First-principles data

r²SCAN ΔSCF on r²SCAN+rVV10 geometries gives a Si atom (in Cl5Si2; bonded to 3 Cl and Si) of the adsorbed product of the step O-H* + Si2Cl6 → O-Si(SiCl3)Cl2* + HCl (SiCl3 = trichlorosilyl) on Al$_{2}$O$_{3}$ (amorphous, 7.2 surface OH per nm²) (coverage 0.90 × 10¹⁴ cm⁻²) (remark: not checked against measurements; one small patch, and a learned potential made the glass; the surface is metastable, as it has a lower form; the product may have lower forms) a Si 2p3/2 binding energy shift relative to Si bonded to 3 Cl and Si in gas-phase Si$_{2}$Cl$_{6}$ of -1.20 eV, a Si 2p3/2 chemical shift in the initial-state approximation, referenced to silicon bonded to 3 Cl and one Si in the free Si$_{2}$Cl$_{6}$ molecule of -0.47 eV and a ΔBE_final-state(Si 2p3/2) vs. Si bonded to 3 Cl and Si in Si$_{2}$Cl$_{6}$(g) of -0.73 eV.
HSE06 ΔSCF on r²SCAN+rVV10 geometries gives a Si atom (in C2H5OSi; bonded to O, and to 3 O of the surface) of the adsorbed product of the step O-H* + (O)2Si(OEt)2* → (O)3Si(OEt)* + EtOH (earlier: Si(OEt)4 binds at O-H and loses OEt as EtOH, then the grafted group loses OEt as EtOH to another O-H) on amorphous SiO2 with 4.1 OH per nm² (coverage 0.69 per nm²) (remark: not checked against measurements; one small patch, and a learned potential made the glass; the surface is metastable, as it has a lower form; the product may have lower forms) a core-level Si 2p3/2 binding-energy shift (relative to Si bonded to 4 O in gaseous Si(OEt)4) of 1.29 eV.
RPBE ΔSCF on r²SCAN+rVV10 geometries predicts that a Si atom (bonded to 2 H and 2 N, and to 2 Cu of the surface) of intact adsorbed SiH2(NEt2)2 on uncovered (111) face of copper (coverage 0.67 × 10¹⁴ cm⁻²) (remark: not checked against measurements) has a core-level Si 2p3/2 binding-energy shift (relative to Si bonded to 2 H and 2 N in gaseous SiH2(NEt2)2, after adding the adsorbate-free surface's work function) of -0.68 eV.
r²SCAN ΔSCF on r²SCAN+rVV10 geometries predicts that a Si atom (bonded to 4 H, and to O and Hf of the surface) of intact adsorbed SiH4 on HfO$_{2}$(001) (monoclinic, clean surface) (coverage 0.95 × 10¹⁴ cm⁻²) (remark: not checked against measurements; the surface is metastable, as it has a lower form; at best metastable, as a reacted form is lower; a bond of the surface opens) has a Si 2p3/2 BE shift from Si with 4 bonded H neighbors in SiH$_{4}$ vapor of 0.18 eV, a Si 2p3/2 initial-state shift vs. Si bound to 4 H in SiH$_{4}$(g) of 2.05 eV and a Si 2p3/2 final-state shift (screening part only) vs. Si bonded to 4 H in SiH$_{4}$(g) of -1.87 eV.
RPBE ΔSCF on r²SCAN+rVV10 geometries predicts that a Si atom (bonded to H and 3 Cl, and to Ta of the surface) of intact adsorbed SiHCl3 on distorted, bare (100) slab of cubic TaN (coverage 0.65 × 10¹⁴ cm⁻²) (remark: not checked against measurements; the thin slab distorts; the surface is metastable, as it has a lower form; partly dissociated, with a bond stretched by over 18%; the slab is probably too thin, so it may be 0.4 eV off; at best metastable, as a reacted form is lower) has a ΔBE(Si 2p3/2) vs. Si bonded to H and 3 Cl in SiHCl$_{3}$(g) (adsorbate-free surface work function added) of -4.92 eV.